Computed values

clean rutile SnO<sub>2</sub> (110) surface, ordered monolayer of the sulfonic acid C18H38O3S (R-SO3H → RSO3* + H*, R = octadecyl, H* on a surface anion), 3.11 molecules per nm², 2 per cell / optB88-vdW on rev-vdW-DF2 geometries (remark: not checked against measurements; sensitive to the slab's thickness) / monolayer formation energy per molecule from the uncoated substrate and the vapor (negative values favorable): -4.81 eV
bare GaN(10-10), ordered monolayer of the thiol C7H8S (R-SH → RS* + H*, R = benzyl, H* on a surface anion), 3.04 molecules per nm², 1 per cell / rev-vdW-DF2 (remark: not checked against measurements) / monolayer formation energy per molecule from the uncoated substrate and the vapor (negative values favorable): -3.05 eV / monolayer formation energy per unit area from the uncoated surface and the gas (negative if favourable): -9.3 eV/nm²
bare tetragonal SrTiO3(001), TiO2-ended, ordered monolayer of the carboxylic acid C13H26O2 (R-COOH → RCOO* + H*, R = dodecyl, H* on a surface anion), 4.95 molecules per nm², 3 per cell / BEEF-vdW on rev-vdW-DF2 geometries (remark: not checked against measurements) / monolayer formation energy per molecule from the uncoated substrate and the vapor (negative values favorable): -2.15 eV
bare NiAl(110), ordered monolayer of the phosphonic acid C12H27O3P (R-PO(OH)2 → RPO3H* + ½ H2, R = dodecyl), 4.33 molecules per nm², 1 per cell / BEEF-vdW on rev-vdW-DF2 geometries (remark: not checked against measurements) / monolayer formation energy per molecule from the uncoated substrate and the vapor (negative values favorable): -2.88 eV / work function Φ of the uncoated substrate: 4.93 eV
bare Au(111), ordered monolayer of the sulfonic acid C4H10O3S (R-SO3H → RSO3* + ½ H2, R = butyl), 4.58 molecules per nm², 1 per cell / r2SCAN+rVV10 on rev-vdW-DF2 geometries (remark: not checked against measurements; without the herringbone reconstruction) / monolayer formation energy per molecule from the uncoated substrate and the vapor (negative values favorable): -0.58 eV / work function Φ of the uncoated substrate: 5.25 eV
bare m-ZrO<sub>2</sub>(-111) surface, ordered monolayer of the carboxylic acid C7H5F9O2 (R-COOH → RCOO* + H*, R = 1H,1H,2H,2H-perfluorohexyl, H* on a surface anion), 3.38 molecules per nm², 3 per cell / r2SCAN+rVV10 on rev-vdW-DF2 geometries (remark: not checked against measurements) / monolayer formation energy per molecule from the uncoated substrate and the vapor (negative values favorable): -2.85 eV
Ni(111) (clean surface), ordered monolayer of the phosphonic acid C11H25O3P (R-PO(OH)2 → RPO3H* + ½ H2, R = undecyl), 3.21 molecules per nm², 1 per cell / r2SCAN+rVV10 on rev-vdW-DF2 geometries (remark: not checked against measurements) / monolayer formation energy per molecule from the uncoated substrate and the vapor (negative values favorable): -2.66 eV / work function Φ of the uncoated substrate: 5.02 eV
Al(111) (clean surface), ordered monolayer of the amine C4H11N (R-NH2 → RNH2*, R = butyl), 3.63 molecules per nm², 1 per cell / rev-vdW-DF2 (remark: not checked against measurements; a thicker slab binds a little more weakly) / monolayer formation energy per molecule from the uncoated substrate and the vapor (negative values favorable): -0.99 eV / monolayer formation energy per unit area from the uncoated surface and the gas (negative if favourable): -3.6 eV/nm²
Ag(111) (clean surface), ordered monolayer of the phosphonic acid C2H7O3P (R-PO(OH)2 → RPO3H* + ½ H2, R = ethyl), 3.97 molecules per nm², 2 per cell / rev-vdW-DF2 (remark: not checked against measurements) / monolayer formation energy per molecule from the uncoated substrate and the vapor (negative values favorable): -1.24 eV / monolayer formation energy per unit area from the uncoated surface and the gas (negative if favourable): -4.9 eV/nm² / work function Φ of the uncoated substrate: 4.79 eV